CsRb2PF6 (space group #146) was studied in SevenNet-0 (machine-learned potential), where its polycrystalline shear modulus in the Voigt-Reuss-Hill approximation equals 4.18 GPa, its VRH-averaged elastic modulus E equals 11.71 GPa, its elastic stiffness c11 equals 25.36 GPa, its elastic stiffness c12 equals 21.91 GPa, its elastic stiffness c13 equals 12.99 GPa and its elastic stiffness c33 equals 30.01 GPa.